Mg3IrAu2 (space group P4/mmm) | PET-OMat-S (machine-learned potential) | formation energy from the elements: -0.52 eV/atom
Li4Sc3InTe8 (space group C2/m) | r2SCAN | formation energy from the elements: -1.18 eV/atom
ZrIr3Ge2Si2 (space group Pm) | PBEsol | formation energy from the elements: -0.45 eV/atom
In4SbAs3Si4S4 (space group R3m) | PET-OMat-S (machine-learned potential) | formation energy from the elements: 0.00 eV/atom